Calculated properties

- non-crystalline InGaZnO4, In atom (bonded to 6 O; 3.53 Å from the defect) at an O vacancy with one H 3.5 Å away (charge -1; as H on metal; the missing O was bonded to 3 In and 1 Ga; the metals nearest to the vacant site are In at 1.6 Å, In at 1.8 Å, In at 2.2 Å, Zn at 3.5 Å and Ga at 3.6 Å): r²SCAN (remark: such values missed their lab check, which had only other elements; a learned potential made the glass; metals trap two of the electrons, and in HSE06 such forms are almost never as stable as charge +1) quadrupole coupling C_Q of ¹¹⁵In 269 MHz, field-gradient asymmetry η 0.73
- BeSe (beryllium selenide) [No. 216], [100] tensile deformation with full transverse and shear relaxation: r²SCAN (remark: past the first instability in r2SCAN; on a coarse k-mesh that may miss the band edges) band gap (at r2SCAN's highest stress) 0.00 eV
- rhombohedral lithium niobate [No. 161], substitutional Au on the Nb site: HSE (remark: spin-orbit coupling matters here, and is left out; less sure for a partly filled d or f shell; a charge may not be stable; the host's gap is unsure) transition level above valence band (-2/-3) 3.39 eV, transition level below conduction band (-2/-3) 1.74 eV, transition level above valence band (-3/-4) 3.53 eV, transition level below conduction band (-3/-4) 1.60 eV
- AlH(CH3) adsorbed on an Al/Sc-terminated Al3Sc(111) slab already carrying 2.5 Me-amd per nm², 2.03 nm² cell, Me-amd: N,N'-dimethylacetamidinate: optB88-vdW//rev-vdW-DF2 (remark: the same calculation in rev-vdW-DF2 missed its lab check on clean surfaces; an adsorbed state may be short-lived; the clean surface's cell may differ in width) change in adsorption energy from the clean surface (positive if weaker) 0.11 eV